Calculated properties

orthorhombic SrHfO<sub>3</sub>(010) with a tetragonal Cs<sub>2</sub>HgO<sub>2</sub>(101) overlayer
functional: r2SCAN+rVV10
interfacial work of separation: 1.07 J/m²
shortest interfacial contact distance: 2.12 Å
interfacial dipole: -3.08 eV

P-6m2 WC(11-20) on P4/nmm Ba2OTe(001)
functional: r2SCAN+rVV10
remark: this method failed a lab check: work of separation
interfacial work of separation: 1.47 J/m²

tetragonal Ca<sub>4</sub>As<sub>2</sub>O(001) with a trigonal PtSe<sub>2</sub>(0001) overlayer
functional: r2SCAN+rVV10
remark: this method failed a lab check: work of separation
interfacial work of separation: 0.635 J/m²

Pm-3m MgAg(110) on P42/nmc ZrO2(101), fit 3
functional: r2SCAN+rVV10
remark: this method failed a lab check: work of separation
interfacial work of separation: 0.978 J/m²